Crystal, Case, Method, Remark, Oxygen-17 quadrupolar coupling C_Q [MHz]
amorphous InGaZnO4 (cooled at 270 K/ps), "O atom (bonded to 2 In and 1 Zn; 3.16 Å from the defect) at an O vacancy (charge 0; the missing O was bonded to 2 In and 1 Ga; nearest metals In at 1.7 Å, In at 2.1 Å, Ga at 2.4 Å, Ga at 3.1 Å and Ga at 3.4 Å)", HSE06 on r2SCAN geometries, such values missed their lab check; a learned potential made the glass; the structure isn't a minimum in HSE06, 5.83